{"compound": "Fe2O4Yb", "space_group": "#166", "method": "HSE06+D3", "remark": "D3 may have made this false", "calculated band gap [eV]": 1.60, "experiment": "Fe2O4Yb (R-3m): optical gap 0.1 eV (approximate, linear extrapolation of absorption edge, epitaxial film on YSZ, optical absorption)"}
{"compound": "thulium(III) sulfide", "space_group": "#206", "method": "rVV10", "remark": "4f levels left out", "calculated band gap [eV]": 2.25, "experiment": "Tm2S3 (cubic): band gap 2.43 eV"}
{"compound": "cubic cesium lead chloride", "space_group": "#221", "method": "r2SCAN+D4", "calculated band gap [eV]": 2.41}
{"compound": "CaC2-type barium peroxide", "method": "r2SCAN+D3", "calculated band gap [eV]": 2.69}